First-principles data

With DFT (r2SCAN), we obtain for fluorine incorporated in place of oxygen in the amorphous InGaZnO<sub>4</sub> network (host O site with Zn/Ga/In/In neighbours originally at 1.97/2.01/2.11/2.54 Å, E<sub>F</sub> at CB minimum, w.r.t. ½F<sub>2</sub> and ½O<sub>2</sub>) (remark: a learned potential made the glass; not checked against measurements; one site in one model; in a larger cell the conduction band may take its electrons; includes a lasting rearrangement of the glass; a lower form of another sort isn't counted) a formation energy of the defect in the -1 charge state of 0.65 eV.

Calculations on O-site N in amorphous In-Ga mixed oxide ([In]:[Ga] = 3:1) (O position with first-shell Ga at 1.84, 1.98 Å and In at 2.24, 2.43 Å in the undefected host, E<sub>F</sub> at the CB minimum, (1/2)N<sub>2</sub> and (1/2)O<sub>2</sub> as energy references) with hybrid DFT (HSE06) (remark: a learned potential made the glass; not checked against measurements, and a related check on crystals missed; a single hole may be bound too weakly; one site in one model) yield a formation energy of the defect in the 0 charge state of 4.65 eV.

With optB88-vdW//rev-vdW-DF2, we obtain for CH<sub>2</sub>CC/Mo<sub>5</sub>Si<sub>3</sub>(110) (Si-terminated) (remark: the same calculation in rev-vdW-DF2 missed its lab check) a ΔE<sub>form</sub> (ref. CH<sub>4</sub>(g) and H<sub>2</sub>(g)) of 3.92 eV.

With hybrid DFT (HSE06), we obtain for one absorbed water molecule (undissociated or split into a hydroxyl pair) in an amorphous oxide with cation ratio In:Ga:Zn = 3:1:1 (at a site beside a void where it rests at charge 0 as two hydroxyls, with O bonded to In at 2.15 Å, In at 2.19 Å, In at 2.23 Å, and O bonded to Ga at 2.14 Å, In at 2.25 Å, In at 2.32 Å, Fermi level at the conduction band minimum, against water vapour) (remark: a learned potential made the glass; not checked against measurements, and a related check on crystals missed; without dispersion; one site in one model) a formation energy of the defect in the 0 charge state of -1.07 eV.

Calculations on adsorbed CH on Mo(110) with preadsorbed O at 10.7 atoms/nm² (A = 1.12 nm²) with RPBE//rev-vdW-DF2 (remark: the same calculation in rev-vdW-DF2 missed its lab check on clean surfaces; the layer has a lower arrangement that the search missed) yield a ΔE<sub>form</sub> (ref. CH<sub>4</sub>(g) and H<sub>2</sub>(g)) of 1.08 eV and a coverage-induced change in adsorption energy from the clean surface (positive if weaker) of 0.54 eV.

With rev-vdW-DF2, we obtain for CH3C(C)C(CH)CH3 adsorbed on Ru(0001) (remark: this method missed its lab check) a ΔE<sub>form</sub> (ref. CH<sub>4</sub>(g) and H<sub>2</sub>(g)) of 3.81 eV.

Calculations on SiOC(CF<sub>3</sub>)(CHC(CF<sub>3</sub>)(O)) adsorbed on the Cu (111) facet with RPBE//rev-vdW-DF2 (remark: the same calculation in rev-vdW-DF2 missed its lab check; some starts fell apart, so it may be short-lived) yield a formation energy w.r.t. H<sub>2</sub>O(g), CH<sub>4</sub>(g), SiH<sub>4</sub>(g), HF(g) and H<sub>2</sub>(g) of 12.84 eV.

Calculations on MeCp adsorbed on Si-terminated PtSi(011) (axes b < a < c) with RPBE//rev-vdW-DF2 (remark: the same calculation in rev-vdW-DF2 missed its lab check) yield a ΔE<sub>form</sub> (ref. CH<sub>4</sub>(g) and H<sub>2</sub>(g)) of 6.80 eV.

With r2SCAN+rVV10//rev-vdW-DF2, we obtain for cyclo[CH2CH2CH2CH2CH2CH] adsorbed on Mo/Si-terminated tetragonal MoSi2(110) (remark: the same calculation in rev-vdW-DF2 missed its lab check) a ΔE<sub>form</sub> (ref. CH<sub>4</sub>(g) and H<sub>2</sub>(g)) of 4.39 eV.

Calculations on IrH(PF<sub>3</sub>) adsorbed on Si-terminated IrSi(011) (axes b < a < c) with optB88-vdW//rev-vdW-DF2 (remark: the same calculation in rev-vdW-DF2 missed its lab check) yield an E<sub>form</sub> using solid Ir and HF, PH<sub>3</sub> and H<sub>2</sub> gases as references of -3.25 eV.

With rev-vdW-DF2, we obtain for SiHF<sub>2</sub> adsorbed on the Ni/Si-terminated NiSi(111) surface (remark: this method missed its lab check) a formation energy referenced to gas-phase HF, SiH<sub>4</sub> and H<sub>2</sub> of -3.28 eV.

Calculations on CH<sub>2</sub>CH<sub>2</sub>CH<sub>2</sub>C/Ir(211) with r2SCAN+rVV10//rev-vdW-DF2 (remark: the same calculation in rev-vdW-DF2 missed its lab check) yield a ΔE<sub>form</sub> (ref. CH<sub>4</sub>(g) and H<sub>2</sub>(g)) of 2.02 eV.

With hybrid DFT (HSE06), we obtain for O-vacancy defect near the interface of an amorphous HfO<sub>2</sub> film on amorphous SiO<sub>2</sub> (site in the amorphous SiO<sub>2</sub> film, 3.1 Å off interface 1, CN = 2 (Si), electron chemical potential at the a-HfO<sub>2</sub> VBM, with respect to O<sub>2</sub> molecules) (remark: one site in one model; not checked against measurements) a formation energy, charge state +2 of 0.48 eV, a formation energy, charge state +1 of 3.69 eV, a formation energy, charge state 0 of 6.01 eV, a formation energy, charge state -1 of 11.01 eV and a formation energy, charge state -2 of 16.51 eV.

With DFT (r2SCAN), we obtain for V_Si near the interface of Si<sub>0.75</sub>Ge<sub>0.25</sub> grown pseudomorphically on Si(001) (4.8 Å into the Si0.75Ge0.25 from interface 1, at a site bonded to 4 Si, Fermi level at the VBM of Si0.75Ge0.25, against Si) (remark: one site in one model; includes a wider rearrangement of the stack; not checked against measurements) a formation energy, charge state 0 of 3.52 eV and a formation energy, charge state -2 of 4.37 eV.

With optB88-vdW//rev-vdW-DF2, we obtain for CH<sub>3</sub>C on the Si-terminated C49-TiSi<sub>2</sub>(021) surface (a < c < b) (remark: the same calculation in rev-vdW-DF2 missed its lab check) a ΔE<sub>form</sub> (ref. CH<sub>4</sub>(g) and H<sub>2</sub>(g)) of 1.41 eV.

Calculations on atomic H adsorbed on Al-terminated γ-TiAl(110) with r2SCAN+rVV10//rev-vdW-DF2 (remark: the same calculation in rev-vdW-DF2 missed its lab check; the slab's lower magnetic state isn't used) yield an E<sub>form</sub> (ref. H<sub>2</sub>(g)) of -0.64 eV.